amorphous SiO2 surface with an OH density of 4.1 nm⁻², reaction O-H* + MoO2Cl2 → O-MoO2Cl* + HCl at a full inhibitor layer of pivalic acid (bound by tBuCOOH + OH* → C5H9O2* + H2O; 2.8 per nm²), less one molecule per cell,, 1.45 nm² cell by optB88-vdW//r2SCAN+rVV10 (remark: not checked against measurements; one patch of a glass that a learned potential made; the slab has a lower form) → transition-state energy (relative to the separated reactants) -0.01 eV, activation barrier (from the adsorbed state) 0.73 eV, reaction energy (from the separated reactants to the adsorbed products) -0.30 eV, reaction energy (from the separated reactants to the separated products) -0.19 eV